First-principles data

- Fe12ZnN4 (Im-3), double counting: fixed, kelvin: 600: PBEsol+DMFT at 600 K with a fixed double counting percentage of magnetic-ion-derived states at the poorer edge of the DMFT gap E_g, reported as 0 if E_g is zero or set by a wide band 0.0 %
- BaFe2O4 (I-4): r2SCAN+U heat of formation -2.1 eV per atom
- HfMnP (P-62m): DFT (PBEsol) mass per unit volume 10.79 g/cm^3, total density of states (TDOS) at E_F 0.52 per eV per atom
- CoThI5Br (C2/m): r2SCAN+U heat of formation -1.1 eV per atom
- (110)-oriented TiNbC2 surface (P4/mmm): DFT (r2SCAN) WF 3.8 eV
- TlAgCdSe2 (Pnma): r2SCAN+rVV10 shear modulus 13 GPa, Young's modulus 35 GPa
- Ce2UO5 (R-3m): r2SCAN+U heat of formation -3.7 eV per atom
- Na15Lu15Cd2O32 (C2): hybrid DFT (HSE06) volume 13 Å³ per atom
- TiMoF6 (P2_1/c): r2SCAN+U (remark: the magnetic order is undecided) site magnetic moment (max.) 1.77 μ_B, J_s 0.42 T, energy by which FM order is favored over the best competing order 0.0 meV per magnetic atom
- Rb2MgHgBr6 (P4/m): DFT (r2SCAN) volume 32 Å³ per atom
- LiNO3 (R-3c): r2SCANh heat of formation -1.0 eV per atom; vs experimental value: formation enthalpy = -482 kJ/mol (298 K)
- BiScO2Cl2 (P4mm): r2SCAN+rVV10 heat of formation -2.3 eV per atom
- K2Ag (P6/mmm): DFT (r2SCAN) mass per unit volume 2.72 g/cm^3, formation energy ΔE_cp relative to the most competing phases 222 meV atom⁻¹, energy of cohesion 1.30 eV per atom, total density of states (TDOS) at E_F 0.39 per eV per atom
- Lu7Cr5O18 (P2_1/c): r2SCAN+U volume 11 Å³ per atom
- Ni3S2Br2 (P6_3mc): r2SCAN+rVV10 mass per unit volume 5.38 g/cm^3, formation energy ΔE_cp relative to the most competing phases 28 meV atom⁻¹, energy of cohesion 3.97 eV per atom
- Tl2V2Cl5F (P4/mmm): r2SCAN+U compression modulus 43 GPa
- CsCl-type CsI (Pm-3m): DFT (PBE) magnetic moment per atom 0.0 μB per atom
- Cs2TlBiF6 (Fm-3m): DD-RSH-CAM with spin-orbit coupling theoretical VBM–CBM gap 4.4 eV
- Mn3Pd2F10 (Pnnm): r2SCAN+U heat of formation -2.3 eV per atom
- RbFeHfF7 (Amm2): DFT (r2SCAN) theoretical direct band gap 1.15 eV
- Cr2CF2 (R3m): r2SCAN+rVV10 magnetic moment per atom 0.0 μB per atom
- Cd2ZnI6 (Pm), no spin: r2SCAN+rVV10 mass per unit volume 5.39 g/cm^3, energy of cohesion 2.10 eV per atom
- CsSrAs (P4/nmm): r2SCAN+rVV10 mass per unit volume 4.04 g/cm^3, formation energy ΔE_cp relative to the most competing phases -60 meV atom⁻¹, energy of cohesion 2.95 eV per atom
- LiNiPt2O6 (C2/m): r2SCAN+U (remark: the magnetic order is undecided) magnetic moment per atom 0.0 μB per atom